Simulation summary

We ran r²SCAN+D4 on V3Te3I (P3m1) and found that its density is 6.02 g cm⁻³ and its E_hull (compound itself excluded from the hull) is 57 meV atom⁻¹.

When MoGa32Sn7Sb16Te8 (P-42m) is calculated with r²SCAN+rVV10, the density is 5.50 g cm⁻³, the E_hull (compound itself excluded from the hull) is 90 meV atom⁻¹, the cohesive energy is 3.13 eV per atom and the Fermi-level density of states is 0.00 per eV per atom.

We ran r2SCAN on VFeBi (F-43m, cubic) and found that its density is 9.12 g cm⁻³, its E_hull (compound itself excluded from the hull) is 314 meV atom⁻¹, its cohesive energy is 3.63 eV per atom and its Fermi-level density of states is 0.60 per eV per atom.

When Pt3Ga2Si4 (Imm2, orthorhombic) is calculated with r2SCAN, the density is 9.47 g cm⁻³, the E_hull (compound itself excluded from the hull) is -1 meV atom⁻¹, the cohesive energy is 5.14 eV per atom and the Fermi-level density of states is 0.20 per eV per atom.